YZn3N3 (space group P63/mmc) by DFT (r2SCAN) => volume 12.3 Å³/atom
Sr2Pd3CuSn4 (space group P-4m2) by DFT (r2SCAN) => volume 23.0 Å³/atom
Ba2AlSn2 (space group No. 12) by DFT (r2SCAN) => volume 36.2 Å³/atom
Ni0.5Mg0.5PdF6 (space group No. 148), random alloy by r²SCAN+U => volume 11.8 Å³/atom